HSE run on CaZn2AlGa (F222) finished: calculated bandgap = 0.00 eV
MS2 run on stannite Cu2HgSnSe4 (I-42m), +3% shear strain between [001] and [110] finished: calculated bandgap = 0.00 eV; vs measured: unstrained Cu2HgSnSe4 (stannite, I-42m): band gap 0.17 eV (300 K, direct)
HSE run on tetragonal Zn2GeSiP4 (I-4, tetragonal), fixed Zn2GeSiAs4 cell finished: calculated bandgap = 1.82 eV
r²SCAN+rVV10 run on monoclinic ZrPt2S5Se (Cm, monoclinic) (remark: without LO-TO splitting) finished: highest optical phonon frequency at Γ = 367 cm⁻¹
PBEsol+U run on orthorhombic bismuth vanadate finished: calculated bandgap = 2.68 eV
PET-OMat-S (machine-learned potential) run on monoclinic Al2B4As3PSb2 (Cm, monoclinic) finished: v_L (polycrystal) = 6.190 km/s, speed of sound (shear waves, polycrystal) = 3.718 km/s, Debye temperature from elastic constants = 465.0 K
GGA-PBEsol run on orthorhombic LaAuZn2Al (Imm2, orthorhombic) finished: electrical resistivity at 300 K = 33.1 μΩ cm
GGA-PBEsol run on rhombohedral ZrNbC2 (R3m, rhombohedral) finished: wavenumber of the lowest-lying optical phonon at the Brillouin zone centre (negative if imaginary) = 160.2 cm⁻¹
HSE06+BSE run on monoclinic La3YO8 (Cm, monoclinic) (remark: doubtful) finished: binding energy of the lowest Q = 0 exciton = 1.476 eV, photon energy of the first optically allowed exciton resonance = 3.507 eV, BSE refractive index at 589 nm = 2.010
HISS+SOC run on orthorhombic Ga4S4TeSe (Imm2, orthorhombic) (remark: doubtful: it includes the strain energy of another functional's geometry) finished: E_mix (ref. Ga2S2Te and Ga2S2Se, both I41md) = 1.682 meV/atom
PBEsol+SOC run on tetragonal Ti3Mo2Co (P4/mmm, tetragonal) finished: magnetization M = 0.04 μB per atom
r²SCAN run on rhombohedral Ga4InAl2N7 (R3m, rhombohedral) (remark: doubtful) finished: directionally averaged lattice thermal conductivity κ_L at room temperature = 7.597 W/(m K), κ_L (⊥ c, 300 K) = 7.587 W/(m K), average lattice thermal conductivity of the isotopically pure crystal at room temperature = 7.620 W/(m K)
OFR2 run on orthorhombic Ba2CuO3 (Immm, orthorhombic), biaxially strained by +1.5% in the (001) plane finished: near-Fermi-level density of states (DOS, window half-width ≈ 0.2 eV) = 0.117 states/eV per atom
HSE run on rhombohedral LaPdGaAl (R3m, rhombohedral) finished: calculated bandgap = 0.00 eV
GGA-PBEsol run on cubic Sr3PbO4 (Pm-3m, cubic) finished: atomic volume = 16.9 Å3/atom
HSE run on Be2Hg2STe3 (Pmm2), -1% biaxial strain in the (001) plane (remark: without LO-TO splitting) finished: highest optical phonon frequency at Γ = 503 cm⁻¹